Calculated properties

In1 N2 Y1 (Pmmm, #47) by EV93 (remark: doubtful) -> orientationally averaged effective hole mass (harmonic average) 0.488 m_0
O6 Ta2 V1 (C2/m, #12), neutral vacancy on the vanadium sublattice, calculated in a cell of 36 atoms by DFT (r2SCAN) (remark: doubtful: two programs disagree under PBEsol) -> total magnetic moment per cell 7 μ_B
PtSi2 (Pnnm), (100) surface, 11.3 Å film by r²SCAN+SOC -> surface energy 2.04 J/m²
Hf2 Pt1 S6 (P-3m1, #164), I-for-S substitution (site 3 of 3), substituted fraction x = 1/24 by DFT (PBEsol) (remark: doubtful) -> total magnetic moment per cell 0.237 μ_B, largest single-site spin moment (m_max) 0.060 μ_B
Cu3 Ni2 Pt1 (Cm, #8) by hybrid DFT (HSE06) (remark: doubtful: a missing or small moment may come from starting with too little spin, or none) -> N(E) within ~0.2 eV of E_F 0.441 states/eV per atom
ThCr2Si2-type TbIr2Si2(1 0 0), t_film = 8.1 Å by hybrid DFT (HSE06) (remark: doubtful: it includes the strain energy of another functional's geometry) -> surface energy 2.31 J/m²
TiCo3 (P63/mmc), (0001) surface, 14.4 Å film by DFT (PBEsol) -> mean NN distance 2.457 Å, film thickness (nucleus to nucleus) 12.29 Å, minimum distance between any two atoms 2.429 Å
As1 Li2 S4 Tl1(1 0 0) (I-42m, #121), t_film = 16.5 Å by DFT (r2SCAN) -> surface energy 0.29 J/m²
MgGeSb2 (P3m1) by PET-OMAD-S (machine-learned potential) -> mean atomic volume 31.5 Å3/atom
Zr3TiRh4 (P4/mmm), Hf substituting for Zr (12-fold site), 1 in 12 by DFT (r2SCAN) -> lattice parameter along the a axis 3.116 Å, c 13.87 Å, average bond length at the dopant site (12 nearest neighbors) 2.888 Å, volume change per atom -0.283 %
Ir3 Ni1(1 0 0) (I4/mmm, #139), t_film = 3.7 Å by DFT (LDA) -> N(E) within ~0.2 eV of E_F 1.971 states/eV per atom
As1 La1 Sb1 Y1(11-20) (R3m, #160), t_film = 10.8 Å by DFT (r2SCAN) -> N(E) within ~0.2 eV of E_F 0.253 states/eV per atom